First-principles data

DFT (r2SCAN) predicts that Mg4RuCu3 (#123) has a D_calc of 5.345 g cm⁻³, a mean NN distance of 2.689 angstrom, an a of 3.135 angstrom, a length of lattice vector c of 12.29 angstrom and an average distance from the Cu site to its first coordination shell of 2.842 angstrom. DFT-PBEsol predicts that PdPtMnTe6 (#149) has a D_calc of 8.597 g cm⁻³, a mean NN distance of 2.647 angstrom, an a of 6.883 angstrom, a length of lattice vector c of 5.282 angstrom and an average nearest-neighbor distance at the 6-coordinate Mn site of 2.631 angstrom.